Simulation summary

tetragonal BaCa$_2$MgRh [P4/mmm, tetragonal] by r²SCAN => plasma frequency 3.34 eV, Fermi-surface rms average of v$_F$ 4.35 ×10⁵ m/s, resistivity–mean free path product (ρλ) 20.5 ×10⁻¹⁶ Ω m², lowest Drude plasma frequency 2.94 eV, ω$_p$,max 4.01 eV, ρλ product along the best axis 13.8 ×10⁻¹⁶ Ω m²